Computed values

r2SCAN meta-GGA gives Tiᵢ in nickel silicide NiSi₂ (Fm-3m, #225) (remark: not checked against measurements; the real crystal may never be dilute in its defects) a relative formation energy of Ti (most stable site = 0) under extreme Ni-rich conditions, at which a native defect forms at no energy cost of 0.28 eV, a relative formation energy of Ti (most stable site = 0) under extreme Si-rich conditions, at which a native defect forms at no energy cost of 0.08 eV and a formation energy relative to the most stable Ti site, at the midpoint of the chemical potential range of 0.00 eV. DFT (PBEsol) predicts that Ti_Zr in zirconium silicide ZrSi₂ (Cmcm, #63) (remark: not checked against measurements) has a relative formation energy of Ti (most stable site = 0) under extreme Zr-rich conditions, at which a native defect forms at no energy cost of 0.91 eV, a relative formation energy of Ti (most stable site = 0) under extreme Si-rich conditions, at which a native defect forms at no energy cost of 0.00 eV and a formation energy relative to the most stable Ti site, at the midpoint of the chemical potential range of 0.00 eV.